DFT results

[DFT (PBE)] L12 Ag3In, neutral indium-on-silver antisite (In(Ag)), supercell size: 32 atoms (remark: doubtful): mean density of states in a window of roughly ±0.4 eV centred on EF = 0.326 states/eV per atom
[DFT (r2SCAN)] CoCuGe2 [Pmn2_1, orthorhombic], palladium incorporated on the cobalt sublattice (Pd(Co)), Pd doping level: 25%: mean density of states in a window of roughly ±0.4 eV centred on EF = 0.374 states/eV per atom